First-principles data

Compound	Case	Method	Remark	Result
thermally driven atomic layer deposition of TiSi₂ on TiSi₂(111) (C54 phase, Si termination) with the TiI₄ half-cycle followed by the Si₂H₆ half-cycle	doses: 10 Pa for 2 s then 100 Pa for 10 s, with 5 s purges	a mean-field microkinetic model on rev-vdW-DF2 (worse than guessing on published processes)	this model missed its lab check; some by-products' volatility is assumed; saturation is unsure, as dense layers rebuild the surface; no growth of TiSi2; that may be false, as this functional puts deposition too far uphill	net growth per cycle (GPC) of Si at 100 °C 0.00 atoms/nm²; net growth per cycle (GPC) of Ti at 100 °C 0.00 atoms/nm²; net growth per cycle (GPC) of Si at 200 °C 0.12 atoms/nm²; net growth per cycle (GPC) of Ti at 200 °C 0.058 atoms/nm²
thermal atomic layer deposition of WSi₂ from W(CH₃)₆ followed by SiH₃CH₃ on the Si-terminated (112) surface of tetragonal WSi₂	doses: 10 Pa for 2 s then 100 Pa for 10 s, with 5 s purges	a mean-field microkinetic model on RPBE//rev-vdW-DF2 (worse than guessing on published processes)	this model missed its lab check; growth from the precursor alone may be false; the model has no sink for the precursor's carbon, so any that stays limits growth; saturation is unsure, as dense layers rebuild the surface; no growth of WSi2, with solid C favoured; that may be false, as this functional puts deposition too far uphill; not yet steady	net growth per cycle (GPC) of Si at 400 °C 0.0076 atoms/nm²; net growth per cycle (GPC) of W at 400 °C 0.00 atoms/nm²